Li₂SnO₃ (lithium stannate) [Cmmm], [100] axis strained uniaxially by +1.2% | hybrid DFT (HSE06) | unit cell dimension a: 4.197 Å | unit-cell edge length b: 9.465 Å | unit-cell parameter c: 3.126 Å | mass density: 4.830 g/cm^3 | ⟨dNN⟩: 1.983 Å | d_min(O–first shell): 1.935 Å; vs observed: unstrained Li2SnO3 (β, C2/c): density = 4.98 g/cm³ (single crystal, X-ray density, X-ray diffraction)
TaNiSi [C2/m] | DFT (r2SCAN) | unit cell dimension a: 9.123 Å | unit-cell edge length b: 3.697 Å | unit-cell parameter c: 6.107 Å | mass density: 11.15 g/cm^3 | ⟨dNN⟩: 2.353 Å | β (conventional cell): 129.2 degrees
arsenopyrite-type FeAsTe, [010] axis strained uniaxially by -1% | hybrid DFT (HSE06) | unit cell dimension a: 6.161 Å | unit-cell edge length b: 6.048 Å | unit-cell parameter c: 6.189 Å | mass density: 8.180 g/cm^3 | ⟨dNN⟩: 2.386 Å | d_min(Te–first shell): 2.547 Å; vs observed: unstrained FeAsTe (arsenopyrite type, P21/c): density = 7.98 g/cm³ (298 K, X-ray density)
Ga₂Se₂Te [R3̄m] | r²SCAN+rVV10 | unit cell dimension a: 3.776 Å | unit-cell parameter c: 28.68 Å | mass density: 5.979 g/cm^3 | ⟨dNN⟩: 2.589 Å | d_min(Te–first shell): 2.965 Å | largest Te–ligand distance in the first coordination shell: 2.965 Å
VMo [Cmmm] | DFT (r2SCAN) | unit cell dimension a: 3.072 Å | unit-cell edge length b: 4.441 Å | unit-cell parameter c: 4.221 Å | mass density: 8.472 g/cm^3 | ⟨dNN⟩: 2.610 Å | mean Mo–neighbor distance (8 nearest neighbors): 2.655 Å
CsRb₂InBr₃Cl [Pm] | DFT (r2SCAN) | unit cell dimension a: 8.382 Å | unit-cell edge length b: 4.893 Å | unit-cell parameter c: 8.441 Å | mass density: 3.516 g/cm^3 | ⟨dNN⟩: 3.321 Å | β (conventional cell): 108.8 degrees
Pb₇S₂Se₂Te₃ [C2/m] | DFT (r2SCAN) | unit cell dimension a: 19.46 Å | unit-cell edge length b: 4.422 Å | unit-cell parameter c: 10.83 Å | mass density: 7.890 g/cm^3 | ⟨dNN⟩: 3.054 Å | β (conventional cell): 111.8 degrees
B8 barium monoxide | DFT (r2SCAN) | unit cell dimension a: 3.786 Å | unit-cell parameter c: 6.615 Å | mass density: 6.203 g/cm^3 | ⟨dNN⟩: 2.741 Å | mean Ba–neighbor distance (6 nearest neighbors): 2.741 Å; vs observed: BaO (rock salt, Fm-3m): density = 5.992 g/cm³ (298 K, X-ray density)